The reaction N-H* + Sb(OEt)3 → N-Sb(OEt)2* + EtOH (first ligand exchange) on β-Si3N4(0001) with 6.0 NH2 and 6.0 NH per nm² (1.50 nm² cell) was studied in ωB97M-V//r²SCAN+rVV10 with a CCSD(T) cluster correction (remark: not checked against measurements), where its energy of adsorption before reaction, with negative values for bound states equals -1.05 eV, its reaction energy with both reactants and products at infinite separation equals -0.37 eV, its reaction energy ΔE, separated reactants → adsorbed products (before desorption) equals -0.96 eV and its desorption energy of the gaseous product equals 0.59 eV.